HSE06-D3(BJ)//r2SCAN+rVV10 predicts that trimethylgallium adsorbed on a full inhibitor layer of butanethiol (bound by BuSH + OH* → C4H9S* + H2O; 3.3 per nm²) on a-HfO2 (6.7 OH/nm²) (1.19 nm² cell) (remark: not checked against measurements; one patch of a glass that a learned potential made) has a molecular adsorption energy, E(surface + molecule) − E(surface) − E(molecule) of -1.04 eV.